- rhombohedral Bi2Ti3(PO4)6 (R3): r2SCAN meta-GGA per-atom electron population of the occupied Bi(6s) states 1.8, mean energy of the filled bismuth 6s states measured from the valence band edge -8.19 eV, per-atom electron population of the occupied Bi(6p) states 1.2, mean energy of the filled bismuth 6p states measured from the valence band edge -4.09 eV, per-atom electron population of the occupied Ti(3d) states 1.9, mean energy of the filled titanium 3d states measured from the valence band edge -3.93 eV
- orthorhombic Y2Zn5Si (Cmcm): r2SCAN meta-GGA volume per atom 18.1 Å³/atom
- monoclinic CoAl4B2O10 (P2_1/c): r2SCAN+U average spin moment per Co atom including induced moments 3 μB
- rhombohedral Ba4CoOs2O12 (R-3m): r2SCAN+U average atomic basin volume of barium from Bader analysis 21.3 Å³, average atomic basin volume of cobalt from Bader analysis 8.9 Å³, average atomic basin volume of osmium from Bader analysis 9.3 Å³, average atomic basin volume of oxygen from Bader analysis 12.3 Å³
- Rb6Sn2S7 (P212121): r2SCAN+rVV10 elastic modulus c44 7.6 GPa, elastic modulus c55 5.9 GPa, elastic modulus c66 11.0 GPa
- monoclinic Y2Pd3Si2 (C2/m): r2SCAN meta-GGA color coordinate L* 75, redness (a*) 2, b* value 3, C* (CIELAB color) 3
- monoclinic Sr2LuWO6 (C2/m): r2SCAN+U shifted to the HSE06 gap static index of refraction (electronic only) 2.13, optical dielectric constant 4.55, refractive index at a wavelength of 589 nm 2.22, long-wavelength birefringence 0.034, Δn at 589 nm 0.055, direct absorption onset at α = 1 μm⁻¹ 2.82 eV
- orthorhombic RbAg2F3 (Pmmn): r2SCAN meta-GGA computed E_g^dir 1.80 eV
- GaMo4Te4Se4 (F-43m): r2SCAN meta-GGA magnetic moment 0.08 μB/atom
- monoclinic K2NdYS4 (P2/m): r2SCAN+rVV10 b-axis electron effective mass 0.52 mₑ, effective electron mass at 2° to the a direction 0.57 mₑ, effective electron mass at 2° to the ab-plane normal 0.78 mₑ
- IrZnGe (P4/nmm): r2SCAN meta-GGA (remark: metallic, and in good metals electrons carry most of the heat) bulk-to-shear modulus ratio 2.26, P-wave velocity V_P 4.59 km s⁻¹, v_t 2.42 km s⁻¹, average sound velocity 2.70 km s⁻¹, θ_D 320 K, glass limit of κ_lat 0.83 W m⁻¹ K⁻¹
- rhombohedral BaZn2(PO4)2 (R-3): HSE06 hybrid DFT computed E_g^dir 6.13 eV, computed band gap in the presence of spin-orbit coupling 6.12 eV
- Y4FeGa (P-1): r2SCAN meta-GGA (remark: metallic, and in good metals electrons carry most of the heat) bulk-to-shear modulus ratio 2.51, P-wave velocity V_P 3.81 km s⁻¹, v_t 1.94 km s⁻¹, average sound velocity 2.17 km s⁻¹, θ_D 218 K, glass limit of κ_lat 0.48 W m⁻¹ K⁻¹
- monoclinic La8Mg2Ag (C2/m): r2SCAN meta-GGA unscreened Drude ħω_p 2.45 eV, minimum unscreened ħω_p over polarizations 2.22 eV, energy of the lowest plasmon mode 10.24 eV, −ε_1/ε_2 at 633 nm 0.62, opaque-surface solar absorptance α_sol 32 %, fraction of daylight transmitted by a 10-nm-thick film 23 %
- orthorhombic Lu2Ni2In (Cmmm): r2SCAN meta-GGA per-atom electron population of the occupied Lu(5d) states 2.2, occupied Lu 5d band center relative to the Fermi level -2.50 eV, per-atom electron population of the occupied Lu(4f) states 14, occupied Lu 4f band center relative to the Fermi level -4.78 eV, per-atom electron population of the occupied Ni(3d) states 8.9, occupied Ni 3d band center relative to the Fermi level -1.97 eV
- monoclinic KNaLiBr3 (P2_1/m): r2SCAN+rVV10 principal EFG component V_zz at the K site 0.95 ×10²¹ V/m², K-site field-gradient asymmetry parameter 0.31, magnitude of the K quadrupole coupling constant 1.39 MHz, highest-frequency K NQR line 0.706 MHz, principal EFG component V_zz at the Na site 0.29 ×10²¹ V/m², Na-site field-gradient asymmetry parameter 0.51